First-principles data

O vacancy with added F near the amorphous SiO2/amorphous InGaZnO4 interface (model 2), 1.2 Å into the amorphous InGaZnO4 from interface 1 by HSE06 (remark: one site in one model; the defect moves or rebonds away from this site; a nearby site is lower; a lower structure may be missing; not checked against measurements) → binding energy of F relative to interstitial F at 7.0 Å into the amorphous InGaZnO4, positive for bound, EF at the a-InGaZnO4 VBM -1.59 eV, binding energy (positive if bound) relative to interstitial F 7.0 Å into the amorphous InGaZnO4, Fermi level at mid-gap of amorphous InGaZnO4 1.49 eV, F dissociation energy to interstitial F 7.0 Å into a-InGaZnO4, EF at the CBM of a-InGaZnO4 1.49 eV